Simulation summary

BaMg2BiSb (P3m1, #156) by r2SCAN+rVV10 → elastic stiffness constant C11 74.3 GPa, elastic stiffness constant C12 22.0 GPa, elastic stiffness constant C13 21.7 GPa, elastic stiffness constant C33 70.5 GPa, elastic stiffness constant C44 29.4 GPa, elastic stiffness constant C14 7.8 GPa
Zr6AgIn (Pm-3, #200) by DFT (r2SCAN) → elastic stiffness constant C11 202 GPa, elastic stiffness constant C12 54.4 GPa, elastic stiffness constant C44 43.3 GPa
CaYCo (Cmcm, #63) by DFT (r2SCAN) → elastic stiffness constant C44 22.4 GPa, elastic stiffness constant C55 20.8 GPa, elastic stiffness constant C66 28.2 GPa
Ca3Pt2Ge4 (C2/m, #12) by DFT (r2SCAN) → elastic stiffness constant C11 101 GPa, elastic stiffness constant C12 50.5 GPa, elastic stiffness constant C13 38.5 GPa, elastic stiffness constant C22 145 GPa, elastic stiffness constant C23 58.6 GPa, elastic stiffness constant C33 118 GPa
Cs2Al2As2O7 (Imm2, #44) by DFT (r2SCAN) → elastic stiffness constant C44 11.9 GPa, elastic stiffness constant C55 31.3 GPa, elastic stiffness constant C66 18.6 GPa
SrMn(AsO4)2 (C2/m, #12) by r2SCAN+U → elastic stiffness constant C11 113 GPa, elastic stiffness constant C12 51.0 GPa, elastic stiffness constant C13 29.0 GPa, elastic stiffness constant C22 225 GPa, elastic stiffness constant C23 52.3 GPa, elastic stiffness constant C33 115 GPa
SrAg4 (I4/mmm, #139) by DFT (r2SCAN) → elastic stiffness constant C11 62.7 GPa, elastic stiffness constant C12 47.8 GPa, elastic stiffness constant C13 58.2 GPa, elastic stiffness constant C33 87.4 GPa, elastic stiffness constant C44 16.1 GPa, elastic stiffness constant C66 17.4 GPa
Ca2Mg3Ga2 (C2/m) by DFT (r2SCAN) → elastic stiffness constant C46 -2.3 GPa
Mg2Pt3In (P-3m1, #164) by DFT (r2SCAN) (remark: elastically unstable) → elastic stiffness constant C11 211 GPa, elastic stiffness constant C12 122 GPa, elastic stiffness constant C13 95.4 GPa, elastic stiffness constant C33 249 GPa, elastic stiffness constant C44 8.0 GPa, elastic stiffness constant C14 -51.4 GPa
Sr2Ca3As4 (P21/c, #14) by r2SCAN+rVV10 → elastic stiffness constant C44 35.1 GPa, elastic stiffness constant C55 31.9 GPa, elastic stiffness constant C66 32.4 GPa, elastic stiffness constant C15 5.2 GPa, elastic stiffness constant C25 -0.3 GPa, elastic stiffness constant C35 1.4 GPa
Ni7PdSi8 (P-1, #2) by DFT (r2SCAN) → elastic stiffness constant C45 7.2 GPa, elastic stiffness constant C46 -0.5 GPa, elastic stiffness constant C56 -0.7 GPa
Sc2Mn2C3 (C2/m, #12) by DFT (r2SCAN) → elastic stiffness constant C11 251 GPa, elastic stiffness constant C12 81.2 GPa, elastic stiffness constant C13 81.3 GPa, elastic stiffness constant C22 278 GPa, elastic stiffness constant C23 110 GPa, elastic stiffness constant C33 317 GPa
Ni6OF11 (Amm2) by r2SCAN+U → elastic stiffness constant C44 12.3 GPa, elastic stiffness constant C55 47.0 GPa, elastic stiffness constant C66 44.7 GPa
Sr4RhPd (C2/c, #15) by DFT (r2SCAN) → elastic stiffness constant C46 2.7 GPa
C4H4N4Cl2 (P21/c) by r2SCAN+rVV10 → elastic stiffness constant C11 20.9 GPa, elastic stiffness constant C12 11.6 GPa, elastic stiffness constant C13 4.5 GPa, elastic stiffness constant C22 23.2 GPa, elastic stiffness constant C23 8.2 GPa, elastic stiffness constant C33 60.6 GPa
HfZr2C2 (C2/c, #15) by DFT (r2SCAN) → elastic stiffness constant C44 97.0 GPa, elastic stiffness constant C55 150 GPa, elastic stiffness constant C66 91.5 GPa, elastic stiffness constant C15 -12.1 GPa, elastic stiffness constant C25 5.9 GPa, elastic stiffness constant C35 4.0 GPa